Calculated properties

Q: What does PBEsol give for Hf2WTiO8 in Pm?
A: The lattice parameter a is 4.777 Å, the b is 3.074 Å and the unit cell dimension c is 9.521 Å.

Q: What does r²SCAN give for the neutral point defect V_Ti in Ti6Al2N in Fm-3m (periodic cell with 36 atoms)?
A: The mean outward relaxation of the nearest neighbours around the defect is 0.151 Å and the largest host-atom relaxation distance is 0.151 Å.